DFT results

* amorphous SiO2 with 4.1 OH groups/nm², C atom (in a molecule with no bond to the surface; bonded to 2 H, N and C; one of 2 alike) of intact adsorbed trimethyl(pyrrolidino)silane, adsorbed at an areal density of 0.69/nm²: r2SCAN on r2SCAN+rVV10 geometries (remark: one small patch, and a learned potential made the glass; the surface is metastable, as it has a lower form; at best metastable, as a reacted form is lower) Bader charge of C (ground state) 0.29 e, Bader charge of C (with the core hole, counting its charge) -0.75 e, adsorbate's gain of Bader electrons with the core hole (which overstates the charge transfer) 0.06
* amorphous ternary oxide containing indium and gallium in a mole ratio of 1 to 2, Ga atom (bonded to 4 O; 2.10 Å from the defect) at an O vacancy (charge +2; the missing O was bonded to 4 Ga; nearest metals Ga at 2.1 Å, Ga at 2.1 Å, Ga at 2.1 Å, Ga at 2.2 Å and Ga at 3.3 Å): HSE06 on r2SCAN geometries (remark: such values missed their lab check; a learned potential made the glass; the sign means little, as η is near 1) quadrupole coupling C_Q of ⁷¹Ga 39.2 MHz
* cyclo[CH2CH2CH2CH2CHCH] adsorbate on CsCl-type RuSi(110), Ru/Si-terminated: rev-vdW-DF2 (remark: this method missed its lab check) adsorption energy (negative if bound) -0.93 eV, formation energy (against CH4(g) and H2(g)) 4.30 eV
* clean Ru(0001) surface, tricarbonyl(trimethylenemethane)ruthenium adsorbed on a full inhibitor layer of trimethoxy(propyl)silane (bound by Si(nPr)(OMe)3 → SiC6H15O3* + ½ H2; 1.9 per nm²), lateral cell area: 1.57 nm²: r2SCAN+rVV10 (remark: not checked against measurements) molecular adsorption energy (negative if bound) -0.55 eV
* extra Al atom in borophosphosilicate glass at a 3:2:14 ratio of B to P to Si, ensemble mean over amorphous models, lowest-energy site in each: r2SCAN+rVV10 on r2SCAN geometries (remark: not checked against measurements; the glass is a bond-switching model) transition level above valence band (+3/+1) 0.70 eV, transition level above valence band (+1/0) 3.52 eV
* gaseous Nb(O)Me, name: methyloxoniobium: B2GP-PLYP-D3(BJ)//ωB97X-D3(BJ) (remark: the singlet is spin-contaminated, so the true gap is probably about twice this) electronic energy of the singlet relative to the triplet 0.24 eV
* amorphous In-Ga-Zn oxide (In:Ga:Zn = 2:1:1), In atom (bonded to 5 O at 2.05 to 2.26 Å) (the lower in coupling of 2 such), defect-free, quenched sample 3: DFT-r2SCAN (remark: such values missed their lab check, which had only other elements; a learned potential made the glass) quadrupole coupling C_Q of ¹¹⁵In 174 MHz, field-gradient asymmetry η 0.39
* the aqueous cleavage of the Si-O bond of Si(OH)3-OHf(OH)3 (a cluster model of a silicate of Hf) by H3PO4, 3 further explicit waters, etchant at 1 mol/L, associative path: PBE0-D3(BJ)/SMD//B3LYP-D4 (remark: this method missed its lab check; the change with temperature is unreliable; the metal has fewer neighbors than in many solids, so may react far more easily than its film; the metal may hold too few waters; forms with a further bridge, which can be much lower, were left out) log10 of the Eyring rate per bond in s⁻¹ (80 °C, 1 mol/L of etchant) 2.6, log10 of the Eyring rate per bond in s⁻¹ (160 °C, 1 mol/L of etchant) 4.7
* V_O defect in the interface region of a-Al2O3 on a-InGaZn4O7, distance to interface 2 = 3.8 Å, in a-InGaZn4O7, nearest neighbors 1 × Ga, 1 × In, 1 × Zn: DFT-HSE06 (remark: one site in one model; a metastable level; the glass itself may hold the carrier; the defect moves or rebonds away from this site; a nearby site is lower; a lower state of another sort isn't counted; not converged with the cell's size; a lower structure may be missing; this method missed its lab check) transition level above valence band of amorphous InGaZn4O7 (+2/+1) 2.12 eV, transition level below conduction band of amorphous InGaZn4O7 (+2/+1) 0.35 eV, transition level above valence band of amorphous Al2O3 (+2/+1) 2.33 eV, transition level below conduction band of amorphous Al2O3 (+2/+1) 3.11 eV
* HfO2 (space group Pca21), Ti(Hf) defect, M_tot = 1 μ_B at q = -1, M_tot = 2 μ_B at q = -2: DD-r2SCAN (remark: such barriers missed their lab check, and real ones can be far lower) classical capture barrier from the configuration-coordinate curves (electron capture at charge -1) 0.05 eV, Marcus capture barrier (electron capture at charge -1) 0.04 eV
* H/Si(110) (H-capped everywhere but the reacting site), band of the scissor of SiH2 bonded to Ge and Si (one mode per cell) at the reacting site after the step Si2H6(g) → Si2H5* + H* (at two bonded surface atoms (bare Ge and bare Ge)), lateral cell size 1.3 nm²: DFT-PBEsol (remark: not checked against measurements; the product may have lower forms; rough, from few k-points) infrared intensity (per cell, summed over both in-plane directions) 11 km/mol
* bare TiN(100), full inhibitor layer of 1,2-ethanedithiol (bound by ethanedithiol → C2H5S2* + ½ H2), 1.78 nm² cell, 3.4 molecules per nm²: rev-vdW-DF2//r2SCAN+rVV10 (remark: r2SCAN+rVV10 missed its lab check on layers' densities and losses) mean reaction energy per molecule -1.80 eV, reaction energy of putting back the most weakly held molecule -1.72 eV
* conversion of surface-bound MoO2Br2 and SiH3 into surface-bound MoO2Br and SiH3Br on Mo(110): RPBE//rev-vdW-DF2 (remark: a much lower path may exist; only an estimate, as no saddle converged; further bonds break past the saddle) activation barrier from the separately adsorbed reactants 3.25 eV
* In⁻ + NH2 channel in DEA to In(NH2) in the gas phase: ωB97M-V//ωB97X-D3(BJ) (remark: not checked against measurements; an atom's spin-orbit lowering may be too small) thermochemical threshold energy at 0 K 2.80 eV
* gas-phase reaction Hf(NMe2)3(OMe) → Hf(NMe2)3 + OMe: a collision-limit estimate on PBE0-D3(BJ) (remark: not checked against measurements) log10 of an upper bound on the high-pressure rate constant in s⁻¹ (200 °C) -34.5, log10 of an upper bound on the high-pressure rate constant in s⁻¹ (300 °C) -25.2, log10 of an upper bound on the high-pressure rate constant in s⁻¹ (400 °C) -18.7
* 4H-SiC(0001), with one H on each top Si atom, reaction Si-H* + HfCl4 → Si-HfCl3* + HCl (ligand exchange on a hydrogen-ended surface), 0.98 nm² cell: transition-state theory on HSE06-D3(BJ)//r2SCAN+rVV10 (remark: not checked against measurements; on the hexagonally stacked one of this polytype's two terraces) log10 of the rate constant of crossing the barrier in s⁻¹ (from the adsorbed state, 300 °C) -10.1, log10 of the rate constant of crossing the barrier in s⁻¹ (from the adsorbed state, 400 °C) -6.8
* bare bixbyite Y2O3(111), reaction Y* + Al(CH3)3(g) → [1 Al in Y's place]* + Y(CH3)3(g) at a top Y atom (originally bonded to 5 O), 1.94 nm² cell: ωB97M-V//r2SCAN+rVV10 (remark: not checked against measurements) reaction energy of the conversion 3.57 eV
* bixbyite In2O3, F(O)–Vac(In) pair, charge -1, spin 1/2, on the In site with 6 O at a mean 2.19 Å, about C1 symmetry, nucleus: O with 4 In at 2.17 to 2.26 Å, 2.66 Å from the atom with the most spin: DFT-HSE06 (remark: this charge is never the stable one) principal ¹⁷O hyperfine value (smallest in size) -0.51 MHz, principal ¹⁷O hyperfine value (middle in size) -0.90 MHz, principal ¹⁷O hyperfine value (largest in size) -33.9 MHz, core-polarization part of the isotropic ¹⁷O hyperfine coupling 9.27 MHz
* a free-standing (100) film of 8 cation layers cut from rock salt (Fm-3m) MgO, 2×2 cell, with 2 × (O replaced by NH) on each face per 35 Å² cell: one-shot HSE06 on r2SCAN+rVV10 orbitals and geometries (remark: not checked against measurements) surface energy (mean of both faces, relative to the crystal and free NH3 and H2O at 0 K) 2.5 J/m², energy relative to the bulk rock salt (Fm-3m) phase and free NH3 and H2O at 0 K 346.1 meV per cation, energy change from the bare film (per O replaced by NH, taking up NH3 and giving off H2O, negative if favorable) 1.696 eV
* a-InGaZnO4 cooled at a rate of 270 × 10¹² K/s, O atom (bonded to 1 In and 2 Ga; 2.44 Å from the defect) at interstitial H (charge +1; as a hydroxyl; nearest metals Ga at 2.3 Å, Ga at 2.5 Å, In at 3.2 Å, Ga at 3.4 Å and In at 3.5 Å): HSE06 on r2SCAN geometries (remark: such values missed their lab check; a learned potential made the glass; includes a lasting rearrangement of the glass) quadrupole coupling C_Q of ¹⁷O 5.05 MHz
* ionizing electron–molecule collision e + B(NH2) → NH2 + B⁺ + 2e in the gas phase: B2GP-PLYP-D3(BJ)//ωB97X-D3(BJ) (remark: not checked against measurements) thermochemical threshold energy at 0 K 13.97 eV
* amorphous ternary oxide containing indium and gallium in a mole ratio of 1 to 1, O atom (bonded to 2 In and 2 Ga at 1.96 to 2.31 Å), pristine, quenched model 2: r2SCAN with semicore states (remark: such values missed their lab check; a learned potential made the glass) quadrupole coupling C_Q of ¹⁷O -0.70 MHz
* the second transition state in the aqueous cleavage of the Si-Ge bond of Si(GeH3)F2-GeH3 (a cluster model of SiGe) by HF, 3 further explicit waters, etchant at 1 mol/L, associative path; at this point: Si-Ge breaks: ωB97M-V/SMD//B3LYP-D4 Si-Ge Wiberg bond order (bond to the leaving group) 0.26, intrinsic atomic orbital charge on the central Si 1.60 e, intrinsic atomic orbital charge on the leaving Ge -0.30 e
* hydrogenated a-SiCN containing 39 atom % H (Si36N22C28H54 supercell), one Ne atom, at the bottleneck in one glass model, encircled by 13 Si, 10 C and 3 N atoms, centred 2 Å from the closest atom of the undistorted host, tightest contact 2.12 Å from guest Ne to host H: r2SCAN+rVV10 (remark: not checked against measurements; the glass is a bond-switching model) barrier to permeation (highest point of the easiest path through the glass, relative to the free gas) 0.15 eV, barrier to diffusion (highest point of the easiest path through the glass, relative to the lowest site) 0.29 eV, zero-point correction to the barrier to permeation 0.02 eV
* polar Pca2₁ Hf0.5Zr0.5O2 containing La on 18.8% of cation sites together with compensating O-site vacancies on 4.69% of O sites, zero pressure, one Hf13Zr13La6O61 SQS: r2SCAN+rVV10 (remark: the polar phase is strongly distorted) effective coordination number of La 7.2, mean bond length of La 2.447 Å, effective coordination number of Hf 6.6, mean bond length of Hf 2.135 Å, effective coordination number of Zr 6.3, mean bond length of Zr 2.134 Å
* an isolated pair of neutral Br and Pt atoms, lowest electronic state found, head-on collision, by centre-of-mass energy: scalar-relativistic PBE0 (remark: not checked against measurements; lacks spin-orbit coupling, which matters here) distance of closest approach (at 1 eV) 1.802 Å, distance of closest approach (at 3 eV) 1.735 Å, distance of closest approach (at 10 eV) 1.597 Å, distance of closest approach (at 30 eV) 1.408 Å, distance of closest approach (at 100 eV) 1.164 Å
* CoSi2(111) (bare, Si-Co-Si termination), F atom (in C2F3O; bonded to C; one of 3 alike) of reacted CF3COOH (split into OH (on Co and Si) and C2F3O (on Co and Si)), adsorbed at an areal density of 0.91/nm²: r2SCAN ΔSCF on r2SCAN+rVV10 geometries (remark: not checked against measurements; other products may be lower) core-level F 1s binding-energy shift (relative to F bonded to C in gaseous CF3COOH, after adding the adsorbate-free surface's work function) -2.14 eV, initial-state part of the F 1s shift (relative to F bonded to C in gaseous CF3COOH, after adding the adsorbate-free surface's work function) 0.19 eV, final-state (screening) part of the F 1s shift (relative to F bonded to C in gaseous CF3COOH, after adding the adsorbate-free surface's work function) -2.33 eV
* H interstitial in amorphous In-Ga-Zn-O (In:Ga:Zn = 1:3:2), 168-atom supercell, sample 4: HSE06 (relaxed in HSE06) + transition-state theory with r2SCAN prefactors (remark: a learned potential made the glass; the activation energy is too high, to judge by measurements) activation energy of the defect's diffusivity (charge +1, 100 to 400 °C) 1.26 eV, log10 of the diffusivity's Arrhenius prefactor in cm²/s (charge +1, 100 to 400 °C) -1.4
* gaseous OsO4, name: osmium tetroxide: ωB97M-V//ωB97X-D3(BJ) O 2p share of the orbital emptied by vertical ionization 99 %, root-mean-square radius of the orbital emptied by vertical ionization 1.6 Å
* the gas-phase dissociation GaMe(NMe2)⁺ → GaMe⁺ + NMe2: ωB97M-V//ωB97X-D3(BJ) (remark: not checked against measurements) dissociation energy at 0 K 3.20 eV
* auricupride (AuCu3), grain-boundary-free, perfectly rough surfaces (p = 0), orientationally averaged: r2SCAN + SOC + a Boltzmann size-effect model (remark: not checked against measurements; its bulk resistivity comes from a calculation that missed its lab check) square-wire resistivity at 295 K (5 nm wide) 22.9 μΩ cm, square-wire resistivity at 295 K (10 nm wide) 13.3 μΩ cm, square-wire resistivity at 295 K (20 nm wide) 8.37 μΩ cm, square-wire resistivity at 295 K (50 nm wide) 5.37 μΩ cm
* a-Si3N4 with 4.3 NH2/nm² and 4.3 NH/nm², reaction [CH3O3S]* + HfCl4 → Cl* + [CH3O3S]HfCl3 at a full inhibitor layer of methanesulfonic acid (bound by MeSO3H + NH2* → CH3SO3* + NH3; 3.4 per nm²), cell footprint 1.16 nm², gas pressure set to 10 Pa: transition-state theory on r2SCAN+rVV10 (remark: not checked against measurements; its edge-sharing tetrahedra may be unusually reactive; one patch of a glass that a learned potential made; the slab has a lower form; with estimated vibrations) Arrhenius activation energy of desorption of the gaseous product (250 °C) 1.00 eV, log10 of the prefactor of desorption of the gaseous product in s⁻¹ (250 °C) 19.3, log10 of the rate constant of desorption of the gaseous product in s⁻¹ (250 °C) 9.7